DFT results

harmonic transition-state theory on RPBE//rev-vdW-DF2 gives Ru(cymene)(chd)* → Ru(cyclo[C(CH(CH3)2)CHCHC(CH2)CHCH])(chd)* + H* on Ru(0001) with 5.7 CO/nm² preadsorbed (1.59 nm² cell, chd: 1,3-cyclohexadiene, cymene: p-cymene) (remark: may be too fast, as any rise to the separated fragments isn't counted; the reactant is unbound in this method, so this means little) a log₁₀ of the forward rate constant k_f (s⁻¹) at 200 °C of 5.8, a log₁₀ of the forward rate constant k_f (s⁻¹) at 300 °C of 7.1 and a log₁₀ of the forward rate constant k_f (s⁻¹) at 400 °C of 8.0. harmonic transition-state theory on rev-vdW-DF2 gives decomposition of adsorbed Al(CH3)2ClF to adsorbed Al(CH3)ClF and adsorbed CH3 on Al/Ru-terminated RuAl(110) (remark: this method missed its lab check on barriers; an adsorbate has partly split; the barrier may be too low, as DFT didn't follow the whole path) a log₁₀ of the forward rate constant k_f (s⁻¹) at 200 °C of 10.6, a log₁₀ of the forward rate constant k_f (s⁻¹) at 300 °C of 11.1 and a log₁₀ of the forward rate constant k_f (s⁻¹) at 400 °C of 11.4. harmonic transition-state theory on r2SCAN+rVV10//rev-vdW-DF2 predicts that the reaction Mo(Cp)* → Mo* + (Cp)* on Mo(110) (remark: the same calculation in rev-vdW-DF2 missed its lab check on barriers; an adsorbate's ring lies on the surface, and has nearly left its metal) has a log₁₀ of the forward rate constant k_f (s⁻¹) at 200 °C of 10.7, a log₁₀ of the forward rate constant k_f (s⁻¹) at 300 °C of 11.1 and a log₁₀ of the forward rate constant k_f (s⁻¹) at 400 °C of 11.3. harmonic transition-state theory on optB88-vdW//rev-vdW-DF2 predicts that RhO(CH2CHCHCH2)(a) → RhO(a) + CH2CHCHCH2(a) on the rhodium (100) surface (remark: the same calculation in rev-vdW-DF2 missed its lab check on barriers) has a log₁₀ of the forward rate constant k_f (s⁻¹) at 200 °C of 8.6, a log₁₀ of the forward rate constant k_f (s⁻¹) at 300 °C of 9.3, a log₁₀ of the forward rate constant k_f (s⁻¹) at 400 °C of 9.8 and a log10 of the reverse rate coefficient in s⁻¹ per surface site at 300 °C, for unit coverages of the reacting species of 8.8. harmonic transition-state theory on RPBE//rev-vdW-DF2 predicts that the reaction Ti(N(CH3)2)3(Cp)* → Ti(cyclo[CCHCHCHCH])(N(CH3)2)3* + H* on Si-terminated C54-TiSi2(111) precovered with 17.6 Ti per nm² (1.82 nm² cell) (remark: the program warned about an electronic state; an adsorbed state may be short-lived; may be too fast, as any rise to the separated fragments isn't counted) has a log₁₀ of the forward rate constant k_f (s⁻¹) at 200 °C of 12.8, a log₁₀ of the forward rate constant k_f (s⁻¹) at 300 °C of 13.0 and a log₁₀ of the forward rate constant k_f (s⁻¹) at 400 °C of 13.1. harmonic transition-state theory on r2SCAN+rVV10//rev-vdW-DF2 gives the formation of C* and O* from CO* on Ir(211) already covered by 9.1 CO per nm² (1.09 nm² cell) (remark: the same calculation in rev-vdW-DF2 missed its lab check on clean surfaces' barriers) a log₁₀ of the forward rate constant k_f (s⁻¹) at 200 °C of -17.0, a log₁₀ of the forward rate constant k_f (s⁻¹) at 300 °C of -11.8, a log₁₀ of the forward rate constant k_f (s⁻¹) at 400 °C of -8.2, a log10 of the reverse rate coefficient in s⁻¹ per surface site at 300 °C, for unit coverages of the reacting species of 2.6 and a decadic logarithm of the reactive sticking coefficient at 300 °C in the absence of blocking by the layer of -12.4.